Computed values

reduced-density amorphous InGaZnO4 (ρ = 5.53 g cm⁻³), Ga atom (bonded to 5 O; 2.61 Å from the defect) at interstitial H (charge +1; as a hydroxyl; nearest metals Zn at 2.4 Å, Ga at 2.6 Å, Ga at 2.6 Å, In at 3.1 Å and Zn at 3.2 Å); r2SCAN meta-GGA (remark: not checked against measurements; a learned potential made the glass; without the cell's charged background, about 0.2 eV higher per unit of positive charge; with the core hole its sign may differ); Ga 1s XPS binding energy shift (initial-state approximation) referenced to the mean of all Ga sites in the defect-free film: 0.15 eV; Ga 1s binding energy shift in the initial-state approximation, relative to the same atom without the defect: 0.34 eV
amorphous In-Ga oxide (In:Ga = 1:1), Ga atom (bonded to 5 O; 3.65 Å from the defect) at interstitial H (charge +1; as a hydroxyl; nearest metals In at 2.6 Å, In at 2.7 Å, Ga at 2.8 Å, In at 2.8 Å and Ga at 2.9 Å); r2SCAN meta-GGA (remark: not checked against measurements; a learned potential made the glass; without the cell's charged background, about 0.2 eV higher per unit of positive charge; with the core hole its sign may differ); Ga 1s XPS binding energy shift (initial-state approximation) referenced to the mean of all Ga sites in the defect-free film: 0.14 eV; Ga 1s binding energy shift in the initial-state approximation, relative to the same atom without the defect: 0.05 eV
amorphous Ga2O3, Ga atom (bonded to 5 O; to 4 O without the defect; 2.35 Å from the defect) at interstitial H (charge +1; as a hydroxyl; nearest metals Ga at 2.3 Å, Ga at 2.4 Å, Ga at 2.5 Å, Ga at 2.7 Å and Ga at 3.1 Å); r2SCAN meta-GGA (remark: not checked against measurements; a learned potential made the glass; without the cell's charged background, about 0.2 eV higher per unit of positive charge; with the core hole its sign may differ); Ga 1s XPS binding energy shift (initial-state approximation) referenced to the mean of all Ga sites in the defect-free film: 0.20 eV; Ga 1s binding energy shift in the initial-state approximation, relative to the same atom without the defect: 0.09 eV
amorphous phase of In-Ga-Zn-O with 1:3:2 cation stoichiometry, Ga atom (bonded to 4 O; 3.93 Å from the defect) at interstitial H (charge -1; as H on metal; nearest metals In at 1.8 Å, Zn at 2.2 Å, Zn at 2.9 Å, Zn at 2.9 Å and Ga at 3.1 Å); r2SCAN meta-GGA (remark: not checked against measurements; a learned potential made the glass; usually not the lowest form at this charge; includes a lasting rearrangement of the glass; without the cell's charged background, about 0.2 eV higher per unit of positive charge; with the core hole its sign may differ); Ga 1s XPS binding energy shift (initial-state approximation) referenced to the mean of all Ga sites in the defect-free film: 0.30 eV; Ga 1s binding energy shift in the initial-state approximation, relative to the same atom without the defect: -0.03 eV
amorphous gallium-zinc oxide (5:1 Ga:Zn), Ga atom (bonded to 5 O; to 4 O without the defect; 3.99 Å from the defect) at an O vacancy holding one H (charge +1; as H on metal; the missing O was bonded to 3 Ga; nearest metals Ga at 1.7 Å, Ga at 1.8 Å, Ga at 2.2 Å, Ga at 3.5 Å and Ga at 3.5 Å); r2SCAN meta-GGA (remark: not checked against measurements; a learned potential made the glass; without the cell's charged background, about 0.2 eV higher per unit of positive charge; with the core hole its sign may differ); Ga 1s XPS binding energy shift (initial-state approximation) referenced to the mean of all Ga sites in the defect-free film: 0.37 eV; Ga 1s binding energy shift in the initial-state approximation, relative to the same atom without the defect: 0.07 eV